Calculated properties

When the gas-phase dissociative electron attachment e⁻ + ZnH(NHtBu) → Zn(NHtBu) + H⁻ is calculated with B2GP-PLYP-D3(BJ)//ωB97X-D3(BJ) (remark: not checked against measurements), the thermochemical threshold energy at 0 K is 2.89 eV.
When the reaction AsH3(g) → AsH2* + H* (dissociative adsorption) at neighbouring atoms of two dimers in one row (bare Ge and bare Ge) on clean Si(001)-(2×1) (2.36 nm² cell) is calculated with transition-state theory on rev-vdW-DF2//r²SCAN+rVV10 (remark: r2SCAN+rVV10 missed its lab check on barriers; a state with two lone dangling bonds may have a lower, spin-polarized form), the log10 of the rate of crossing the barrier in s⁻¹ (from the gas at 1 Torr, per free site, 400 °C) is 3.9, the log10 of the rate of crossing the barrier in s⁻¹ (from the gas at 1 Torr, per free site, 600 °C) is 3.6, the log10 of the rate of crossing the barrier in s⁻¹ (from the gas at 1 Torr, per free site, 800 °C) is 3.4, the log10 of the rate of crossing the barrier in s⁻¹ (from the gas at 1 Torr, per free site, 1000 °C) is 3.3, the log10 of the rate constant of crossing the barrier in s⁻¹ (from the adsorbed state, 400 °C) is 9.5 and the log10 of the rate constant of crossing the barrier in s⁻¹ (from the adsorbed state, 600 °C) is 10.1.
We ran transition-state theory on r²SCAN+rVV10 on the reaction Ru(tmm)(CO)3 → C7H5O3Ru* + H* (by C-H scission; Ru(tmm)(CO)3 = tricarbonyl(trimethylenemethane)ruthenium) at a full inhibitor layer of 3-hexyne (bound by hexyne → C6H9* + ½ H2; 3.2 per nm²), less one molecule per cell, on pristine Ru(0001) (1.57 nm² cell, gas at 10 Pa) (remark: not checked against measurements; with estimated vibrations) and found that its log10 of the prefactor of the reaction from the adsorbed state in s⁻¹ (250 °C) is 12.5 and its log10 of the rate constant of the reaction from the adsorbed state in s⁻¹ (250 °C) is 2.3.
When the gas-phase oxidative addition WCp2 + H2O → WHCp2(OH) is calculated with transition-state theory with Eckart tunneling on r²SCAN-D4//ωB97X-D3(BJ) (remark: the same calculation in ωB97M-V missed its lab check on rates; needs a change of spin, so may be far slower; may be far slower at low pressure; strong spin-orbit coupling is left out), the log10 of the rate constant in cm³ molecule⁻¹ s⁻¹ (100 °C, singlet path, high-pressure limit) is -15.7, the log10 of the rate constant in cm³ molecule⁻¹ s⁻¹ (200 °C, singlet path, high-pressure limit) is -15.4, the log10 of the rate constant in cm³ molecule⁻¹ s⁻¹ (300 °C, singlet path, high-pressure limit) is -15.1 and the log10 of the rate constant in cm³ molecule⁻¹ s⁻¹ (400 °C, singlet path, high-pressure limit) is -14.9.
When the transition state of the gas-phase reaction Ru(C2H5)Cp(CO) + Si(OH)(OSiH3)3 → RuH(OSi(OSiH3)3)(C2H5)Cp(CO) (singlet path; second reactant: a molecular model of a lone silanol; surface modeled: silica) is calculated with ωB97X-D3(BJ), the H-O distance (breaking bond) is 1.39 Å, the H-O Mayer bond order (breaking bond) is 0.25, the Ru-H distance (forming bond) is 1.61 Å, the Ru-H Mayer bond order (forming bond) is 0.60, the Ru-O distance (forming bond) is 2.15 Å and the Ru-O Mayer bond order (forming bond) is 0.39.
We ran HSE06 on r²SCAN geometries on an O atom (bonded to 1 In and 2 Zn; 3.10 Å from the defect) at an O vacancy holding two H (charge 0; as two H on metals; the missing O was bonded to 2 In and 2 Zn; nearest metals Zn at 1.8 Å, In at 2.2 Å, In at 2.4 Å, Zn at 3.0 Å and Ga at 3.4 Å) in amorphous 1:1:2 indium-gallium-zinc oxide (remark: such values missed their lab check; a learned potential made the glass) and found that its quadrupole coupling C_Q of ¹⁷O is 4.81 MHz.
We ran r²SCAN + T-matrix and Boltzmann transport on As on In's site in ZnInGaO4 [R3m] (ordered model, charge +2, no free-carrier scattering, 1e20 defects/cm³) (remark: this method missed its lab check on dopants that give free carriers; the real, disordered material conducts heat much less well) and found that its mean phonon-defect scattering rate from the mass change alone (0.5 THz) is 0.0018 ns⁻¹, its mean phonon-defect scattering rate from the mass change alone (1 THz) is 0.028 ns⁻¹, its mean phonon-defect scattering rate from the mass change alone (1.5 THz) is 0.15 ns⁻¹, its mean phonon-defect scattering rate from the mass change alone (2 THz) is 0.40 ns⁻¹, its mean phonon-defect scattering rate from the mass change alone (3 THz) is 11 ns⁻¹ and its mean phonon-defect scattering rate from the mass change alone (4 THz) is 9.1 ns⁻¹.
When a C atom (bonded to 3 H and C; one of 2 alike) of intact adsorbed iPrOH on monoclinic HfO<sub>2</sub>(-111) hydroxylated to 2.3 bridged and 2.3 terminal OH groups/nm² (coverage 0.76 per nm²) is calculated with r²SCAN ΔSCF on r²SCAN+rVV10 geometries (remark: its lab check passed, but had no case like this), the core-level C 1s binding energy (from the vacuum level of the adsorbate-free surface, calibrated to one measured line) is 290.19 eV.
When t-BaTiO<sub>3</sub>(001) (space group P4mm) between TiN(001) electrodes in short circuit (16 cation planes thick, ending in TiO2 below and BaO above, rock-salt TiN strained to fit the film, abrupt single-domain model, polarized away from the top interface) is calculated with HSE06 band edges on the r²SCAN+rVV10 line-up (remark: this method missed its lab check; the electrode is strained by up to 6.1%; carriers spilled into the film in r2SCAN+rVV10, so barriers and fields reflect a pinned band edge, not the interface; rough, as the potential in the film isn't linear), the electron barrier (interface that the polarization points away from) is -0.10 eV, the electron barrier (interface that the polarization points toward) is 0.32 eV, the hole barrier (interface that the polarization points away from) is 3.44 eV and the hole barrier (interface that the polarization points toward) is 3.01 eV.
We ran r²SCAN+rVV10 on wurtzite-structure Al<sub>0.67</sub>Sc<sub>0.33</sub>N with 16.7% of its cation sites occupied by La ((0001) film at +2% biaxial strain, one quasi-random Al24Sc16La8N48 cell, uniform polarization reversal through the layered hexagonal structure) and found that its volume per cation site (at the transition state) is 24.84 Å³, its c/a ratio (at the transition state) is 1.355 and its calculated band gap (at the transition state) is 1.43 eV.
We ran PBE0-D3(BJ)//ωB97X-D3(BJ) on dissociative electron ionisation of an isolated CBr<sub>3</sub>I molecule giving neutral CBr<sub>2</sub>I, Br⁺ and 2 outgoing electrons and found that its thermochemical threshold energy at 0 K is 13.89 eV.
When migration of the fluorine interstitial in TiAl [P4/mmm, no. 123] (in the fastest direction, along [001], under 1 bar of F2, as if the solution stayed dilute and no compound formed) is calculated with PBEsol + harmonic transition-state theory on rescaled r²SCAN geometries and vibrations (remark: not checked against measurements; run without spin, though r2SCAN would give the crystal moments; beyond the dilute limit, so only a formal value), the log10 of the permeability in atoms/(m s) (100 °C) is 35.0, the log10 of the permeability in atoms/(m s) (400 °C) is 27.6 and the log10 of the permeability in atoms/(m s) (800 °C) is 24.3.
We ran CCSD(T)//PBE0-D3(BJ) on the gas-phase reaction GaMe2(SiCl3) → GaMe2 + SiCl3 (remark: not checked against measurements) and found that its bond dissociation enthalpy at 298 K is 306.5 kJ/mol.
When Al-substituted beta-Ga<sub>2</sub>O<sub>3</sub> (C2/m, Ga-site fraction 2.5%, dopant concentration 9.5×10²⁰ cm⁻³) (periodic array of neutral dopants, site beside 6 O, at the undoped r2SCAN lattice, site symmetry m, no spin-orbit coupling) is calculated with r2SCAN (remark: not checked against measurements; another form is close in energy, and other methods may prefer it), the band velocity relative to the undoped band's (corrected for the array's band folding, conduction band, at the level that one electron per dopant would reach) is 0.99, the spectral weight kept by the unfolded band (conduction band, at the level that one electron per dopant would reach) is 100 %, the share of the band on Al (conduction band, at the level that one electron per dopant would reach) is 0.4 % and the share of the band on the replaced atom before doping (conduction band, at the level that one electron per dopant would reach) is 1.3 %.
We ran optB88-vdW//rev-vdW-DF2 on *Mo(HF)(NH) → *Mo(NH) + *HF on β-Mo<sub>2</sub>N(001) (Mo/N-terminated) (remark: this method puts whole depositions too far uphill; the program warned about an electronic state) and found that its reaction energy (each species adsorbed separately) is 0.23 eV.
We ran r²SCAN+rVV10 on an O dangling bond (backed by one Hf) near the interface of amorphous HfO2 on monolayer WS2 (2.0 Å into the amorphous HfO2 from interface 1) (remark: one site in one model; one charge is only metastable; the same calculation in HSE06 missed its lab check) and found that its transition level above valence band of monolayer WS2 (+1/0) is -0.11 eV.